monoclinic hafnium oxide [P2₁/c, No. 14], Ni-on-Hf substitution, N↑ − N↓ equivalent to 1 μB at q = -1 and 2 μB at q = -2 | r2SCAN (remark: the spin is unsure; this method missed its lab check) | trap level Et − Ev (−/2−) 1.20 eV | trap depth Ec − Et (−/2−) 3.38 eV